[HISS] Pd2InHf in P4/mmm: computed band gap = 0.00 eV; vs measured: Pd2InHf (Heusler, Fm-3m): band gap 0 eV (a metal, no gap)
[DD-r2SCANH] AgCd2InS4 in I-42m, tetragonal, -3% biaxial strain in the (001) plane: computed band gap = 2.13 eV
[PBEsol+DMFT] 1T-PdSe2, +2% uniaxial strain along [0001]: computed band gap = 0.00 eV; vs measured: unstrained PdSe2 (distorted pyrite-type orthorhombic, Pbca): band gap 0.4 eV
[AM05] Ti3W5 in Cmmm, orthorhombic: computed band gap = 0.00 eV